Computed values

[r2SCAN+rVV10] Hg(AsF6)Br (space group P1): electron effective mass for density of states calculations = 0.60 m₀, effective DOS Nc (T = 300 K) = 1.2e+19 cm^-3, spacing of the two lowest CBs = 3.13 eV, mh = 6.8 m₀, mh* (DOS) = 12 m₀, effective density of states for holes at T = 300 K = 1e+21 cm^-3
[DFT-r2SCAN] PaCeAsN2 (space group I4mm, tetragonal): electron effective mass for density of states calculations = 14 m₀, effective DOS Nc (T = 300 K) = 1.3e+21 cm^-3, spacing of the two lowest CBs = 0.00 eV, mh = 0.64 m₀, mh* (DOS) = 1.7 m₀, effective density of states for holes at T = 300 K = 5.4e+19 cm^-3
[r2SCAN+U] Y2NiGeO6 (space group P21/c): electron effective mass for density of states calculations = 3.1 m₀, effective DOS Nc (T = 300 K) = 1.4e+20 cm^-3, energy separation to the next conduction band of the same spin = 0.12 eV, mh = 3.0 m₀, mh* (DOS) = 4.3 m₀, effective density of states for holes at T = 300 K = 2.2e+20 cm^-3
[DFT-r2SCAN] BaB2S6 (space group Cmce, orthorhombic): electron effective mass for density of states calculations = 2.7 m₀, effective DOS Nc (T = 300 K) = 1.1e+20 cm^-3, spacing of the two lowest CBs = 0.09 eV, mh = 0.97 m₀, mh* (DOS) = 0.96 m₀, effective density of states for holes at T = 300 K = 2.4e+19 cm^-3
[DFT-r2SCAN] Y2IrO6 (space group P42/mnm): electron effective mass for density of states calculations = 4.3 m₀, effective DOS Nc (T = 300 K) = 2.3e+20 cm^-3, energy separation to the next conduction band of the same spin = 0.00 eV, mh = 2.0 m₀, mh* (DOS) = 2.1 m₀, effective density of states for holes at T = 300 K = 7.6e+19 cm^-3
[DFT-r2SCAN] barium calcium cobalt nitride BaCaCoN2 (space group C2/m, monoclinic): electron effective mass for density of states calculations = 2.0 m₀, effective DOS Nc (T = 300 K) = 7.3e+19 cm^-3, energy separation to the next conduction band of the same spin = 0.45 eV, mh = 3.8 m₀, mh* (DOS) = 3.7 m₀, effective density of states for holes at T = 300 K = 1.8e+20 cm^-3
[r2SCAN+rVV10] Y2Te2S (space group Ibam): electron effective mass for density of states calculations = 0.47 m₀, effective DOS Nc (T = 300 K) = 8.1e+18 cm^-3, spacing of the two lowest CBs = 0.97 eV, mh = 0.31 m₀, mh* (DOS) = 0.37 m₀, effective density of states for holes at T = 300 K = 5.6e+18 cm^-3
[r2SCAN+U] MnGa2WO8 (space group Cmmm): electron effective mass for density of states calculations = 0.85 m₀, effective DOS Nc (T = 300 K) = 2e+19 cm^-3, energy separation to the next conduction band of the same spin = 0.45 eV, mh = 2.0 m₀, mh* (DOS) = 2.0 m₀, effective density of states for holes at T = 300 K = 7.2e+19 cm^-3
[DFT-r2SCAN] MoSmO4Br (space group P-1, triclinic): electron effective mass for density of states calculations = 1.4 m₀, effective DOS Nc (T = 300 K) = 4.2e+19 cm^-3, spacing of the two lowest CBs = 0.30 eV, mh = 1.4 m₀, mh* (DOS) = 5.7 m₀, effective density of states for holes at T = 300 K = 3.4e+20 cm^-3
[DFT-r2SCAN] K(HF)2(AsF6) (space group C2/m): electron effective mass for density of states calculations = 1.1 m₀, effective DOS Nc (T = 300 K) = 2.8e+19 cm^-3, spacing of the two lowest CBs = 2.78 eV, mh = 7.4 m₀, mh* (DOS) = 12 m₀, effective density of states for holes at T = 300 K = 1e+21 cm^-3
[DFT-r2SCAN] lithium cerium neptunium selenide Li3Ce2NpSe6 (space group C2/m, monoclinic): electron effective mass for density of states calculations = 1.6 m₀, effective DOS Nc (T = 300 K) = 4.9e+19 cm^-3, energy separation to the next conduction band of the same spin = 0.00 eV, mh* (DOS) = 25 m₀, effective density of states for holes at T = 300 K = 3.2e+21 cm^-3, spacing between the uppermost valence band and the next one of like spin = 0.02 eV
[DFT-r2SCAN] actinium neptunium titanium oxide AcNpTiO6 (space group P312, trigonal): electron effective mass for density of states calculations = 7.6 m₀, effective DOS Nc (T = 300 K) = 5.3e+20 cm^-3, energy separation to the next conduction band of the same spin = 0.10 eV, energy offset to the CBM of the other spin channel = 0.56 eV, mh = 14 m₀, mh* (DOS) = 5.4 m₀
[r2SCAN+rVV10] C20H34N2NiO4P2S4 (space group P-1, triclinic): electron effective mass for density of states calculations = 7.7 m₀, effective DOS Nc (T = 300 K) = 5.3e+20 cm^-3, energy separation to the next conduction band of the same spin = 0.20 eV, energy offset to the CBM of the other spin channel = 0.52 eV, mh = 11 m₀, mh* (DOS) = 4.9 m₀
[r2SCAN+rVV10] C32H28N2S4 (space group P-1, triclinic): electron effective mass for density of states calculations = 9.9 m₀, effective DOS Nc (T = 300 K) = 7.8e+20 cm^-3, spacing of the two lowest CBs = 0.27 eV, mh = 14 m₀, mh* (DOS) = 12 m₀, effective density of states for holes at T = 300 K = 1e+21 cm^-3
[r2SCAN+rVV10] zinc manganese aluminum selenide ZnMnAl4Se8 (space group P-4, tetragonal): electron effective mass for density of states calculations = 0.64 m₀, effective DOS Nc (T = 300 K) = 1.3e+19 cm^-3, energy separation to the next conduction band of the same spin = 0.04 eV, mh = 3.9 m₀, mh* (DOS) = 5.8 m₀, effective density of states for holes at T = 300 K = 3.5e+20 cm^-3
[r2SCAN+rVV10] C2H18F6N8O2Si (space group P-1, triclinic): electron effective mass for density of states calculations = 0.82 m₀, effective DOS Nc (T = 300 K) = 1.9e+19 cm^-3, spacing of the two lowest CBs = 0.30 eV, mh = 6.3 m₀, mh* (DOS) = 7.7 m₀, effective density of states for holes at T = 300 K = 5.4e+20 cm^-3